First-principles data

Formula	Case	Functional	Remark	⟨ICOHP⟩ of Br–Ga bonds, added Br bound to 1 Ga [eV]	Mean Br-Ga bond order (ICOBI) for added Br bonded to 1 Ga
initially clean GaAs(110) with 4.4 adsorbed HBr molecules per nm²	surface unit cell of 1.35 nm²	r2SCAN+rVV10	from a provisional projection	-6.19	0.93